- Te2Se (P2/c): DFT-r2SCAN net magnetization 0.00 μ_B/atom
- SiTeS (P3_221): DFT-r2SCAN net magnetization 0.00 μ_B/atom